Computed values

Co (P63/mmc, #194), freestanding 0.79 nm (0001) film, 4 atomic layers, with 9.6 Cl atoms/nm² adsorbed in an ordered layer on the top face / r2SCAN on rescaled PBEsol geometries (remark: this method missed its lab check on elements' work functions) / (Φ_top + Φ_bottom)/2 4.80 eV
Al2Cu (I4/mcm, #140), freestanding 1.12 nm (101) film, 18 atomic layers, both faces Al-terminated and cut 0.34 Å above the next Cu layer, with 4.3 O atoms/nm² adsorbed in an ordered layer on the top face / r²SCAN (remark: this method missed its lab check on elements' work functions) / (Φ_top + Φ_bottom)/2 4.76 eV
an adlayer of EtCp on Al-terminated Ni2Al3(10-11), 1.93 nm² cell / rev-vdW-DF2 / WF at 4.1 per nm² 4.18 eV / average net Bader charge on each adsorbate at 4.1 nm^-2 -0.70 e
HfSi2 (Cmcm, #63), freestanding 1.7 nm (010) film, 11 atomic layers, both faces Si-terminated and cut 2.10 Å above the next Hf layer / PBEsol on rescaled r2SCAN geometries (remark: this method missed its lab check on elements' work functions) / Φ 5.28 eV
initially bare Al(100), after adsorbing 9.4 I per nm², 1.27 nm² cell / r2SCAN+rVV10 (remark: a rebuilt layer, which a real surface needn't reach; this method missed its lab check on level shifts) / surface work function 5.09 eV / ΔΦ relative to the unmodified surface 0.67 eV
TiSi2 (Fddd), free-standing 0.87 nm thick (111) film, with a the shortest axis and c the longest, 14 atomic layers, both faces Si-terminated and cut 0.28 Å above the next Si layer, with 4.4 Cl atoms/nm² adsorbed in an ordered layer on the top face / RPBE on rescaled r2SCAN geometries (remark: this method missed its lab check on elements' work functions) / (Φ_top + Φ_bottom)/2 4.83 eV
TaN (P-6m2, #187), freestanding 1.3 nm (0001) film, 9 atomic layers, both faces Ta-terminated, with 6.7 O atoms/nm² adsorbed in an ordered layer on the top face / PBEsol on rescaled r2SCAN geometries (remark: this method missed its lab check on elements' work functions) / (Φ_top + Φ_bottom)/2 5.23 eV
Al3Pd2 (P-3m1, #164), freestanding 1.9 nm (10-10) film, 16 atomic layers, both faces Al-terminated / RPBE on rescaled r2SCAN geometries (remark: this method missed its lab check on elements' work functions) / Φ 3.93 eV
gold (100) surface, bare before adsorption, with 11.9 × 10¹⁴ Cl atoms/cm² adsorbed, 1.34 nm² cell / rev-vdW-DF2//r2SCAN+rVV10 (remark: a rebuilt layer, which a real surface needn't reach; r2SCAN+rVV10 missed its lab check on level shifts) / surface work function 6.84 eV / ΔΦ relative to the unmodified surface 1.53 eV
cod/Ir(100), 1.86 nm² cell, cod: 1,5-cyclooctadiene / rev-vdW-DF2 / WF at 0.5 per nm² 5.07 eV / average net Bader charge on each adsorbate at 0.5 nm^-2 -0.09 e / WF at 1.1 per nm² 4.56 eV / average net Bader charge on each adsorbate at 1.1 nm^-2 -0.16 e / WF at 1.6 per nm² 4.22 eV / average net Bader charge on each adsorbate at 1.6 nm^-2 -0.23 e
silver (100) surface, bare before adsorption, with 0.8 × 10¹⁴ F atoms/cm² adsorbed, 1.33 nm² cell / r2SCAN+rVV10 (remark: this method missed its lab check on level shifts) / surface work function 4.47 eV / ΔΦ relative to the unmodified surface 0.19 eV
Cu3Al (Pmmn), free-standing 0.84 nm thick (100) film, with the a axis shorter than b, 4 atomic layers / PBEsol on rescaled r2SCAN geometries (remark: this method missed its lab check on elements' work functions) / Φ 4.86 eV
rhodium (100) surface, bare before adsorption, with 10.5 × 10¹⁴ F atoms/cm² adsorbed, 1.15 nm² cell / rev-vdW-DF2//r2SCAN+rVV10 (remark: r2SCAN+rVV10 missed its lab check on level shifts) / surface work function 7.18 eV / ΔΦ relative to the unmodified surface 1.80 eV
TaSi2 (P6222, #180), freestanding 1.31 nm (0001) film, 6 atomic layers / PBEsol on rescaled r2SCAN geometries (remark: this method missed its lab check on elements' work functions) / Φ 4.26 eV
Ni (Fm-3m, #225), freestanding 1.73 nm (100) film, 10 atomic layers / RPBE on rescaled PBEsol geometries (remark: this method missed its lab check on elements' work functions) / Φ 4.72 eV
AlSc (Pm-3m, #221), freestanding 1.18 nm (100) film, 7 atomic layers, both faces Al-terminated / PBEsol on rescaled r2SCAN geometries (remark: this method missed its lab check on elements' work functions) / Φ 3.85 eV
OsSi (Pm-3m), free-standing 0.44 nm diameter [111] nanowire, 6 atoms per repeat, as Os3Si3 / RPBE on rescaled r2SCAN geometries (remark: this method missed its lab check on elements' work functions) / Φ 4.45 eV